DFT results

Crystal & Symmetry & Case & Functional & Remark & Computed band-gap energy [eV] \\
\hline
SnPtS$_{2}$SeTe & #1 & - & optB88-vdW & doubtful: the gap is so narrow that the bands may be crossed or inverted & 0.03 \\
Ir$_{3}$Au & #166 & biaxially strained by +2% in the (0001) plane & AM05 & - & 0.00 \\
SnHgS$_{2}$ & #164 & - & PBEsol & doubtful: the gap is so narrow that the bands may be crossed or inverted & 0.10 \\
MoPt & #51 & under uniaxial strain of -0.5% in the [001] direction & PBEsol & - & 0.00 \\